First-principles data

Task: estimate the LAK on r2SCAN geometries result for an In atom (neighbours O at 2.15, 2.21, 2.22 and 2.25 Å; H at 2.09 Å; nearest metal Zn at 2.97 Å; 1.85 Å from the defect) with the most spin in its sphere at an O vacancy holding one H (charge 0; as H on metal; the missing O was bonded to 1 In, 1 Ga and 1 Zn; nearest metals In at 1.9 Å, Zn at 2.0 Å, Ga at 2.3 Å, In at 2.8 Å and In at 3.5 Å) in InGaZnO4 in the amorphous phase (remark: not checked against measurements; a learned potential made the glass; it may ionize in a larger cell; the isotropic part lacks core polarization; this form is never the stable one in HSE06).
Answer: ¹¹⁵In hyperfine tensor average (A_xx + A_yy + A_zz)/3 3257 MHz, ¹¹⁵In A-tensor principal value (smallest by absolute value) 3195 MHz, ¹¹⁵In hyperfine interaction along the principal axis of second-strongest coupling 3198 MHz and A_max(¹¹⁵In) (hyperfine principal value of largest magnitude) 3379 MHz